Calculated properties

Sn3HfS8 [P-3m1], two-dimensional crystal, layer number N = 1 by rev-vdW-DF2 → calculated smallest direct gap 0.909 eV
Al2Ga (100) [C2/m], 21.1 Å slab by rSCAN → work function 4.19 eV
Zr2Rh [I4/mcm], (101) surface, 10.5 Å film by r2SCAN → work function 3.71 eV
MoWO6 [P4cc] by r2SCAN → calculated widest gap near the Fermi level 1.203 eV, calculated gap between filled and empty levels 1.203 eV
SnTiMn2O6 [R3], Sc incorporated on the Ti sublattice, 1 out of 4 by PBE → substitution energy -0.42 eV
NiO (nickel oxide) [Fm-3m], (001)-oriented surface, 12.6 Å slab by revPBE (remark: not the ground state; doubtful) → spin polarisation near the Fermi level -3.48 %
Ga2CS [R3m], neutral Ga vacancy (4-fold site), supercell of 28 atoms by SCAN (remark: doubtful: the moment doesn't fit the electron count, so bands are partly filled on this k-mesh) → net spin moment of the cell 1.123 μB, largest spin moment on one atom 0.293 μB
In4AsN2Sb [Pmm2] by LDA (remark: doubtful: the cell and its end members may not have kept one structure) → energy of mixing from In4As3Sb and In4N3Sb in the Pmm2 structure 132.8 meV/atom
ilmenite-type lithium niobate (0001), 9.5 Å slab by MACE-MPA-0 (machine-learned potential) → surface energy 0.36 J/m²
SiGeO4 [I-4m2] by PBE → volume 19.2 Å³ per atom
Sn2GeSSe5, sheet by revPBE+D3(BJ) (remark: doubtful) → ionization energy 5.83 eV
B1 lanthanum antimonide (110), 9.1 Å slab by r2SCAN (remark: doubtful: the gap is so narrow that the bands may be crossed or inverted) → calculated smallest direct gap 0.447 eV
SnSi3CGe3 [P3m1], neutral Ge vacancy (site 2 of 3), 32-atom simulation cell, with respect to the elemental phases by PET-OMAD-S (machine-learned potential) → formation energy 2.87 eV
alpha-lanthanum dicarbide (001), 6.6 Å slab by PBE → surface energy 0.77 J/m²
NbHfCN (11-20) [R3m], 6.4 Å slab by PBE → work function 3.60 eV
HfZrO4 (HZO) [P-4m2], neutral Zr vacancy, 24-atom simulation cell, with respect to the elemental phases by PBEsol → formation energy 16.47 eV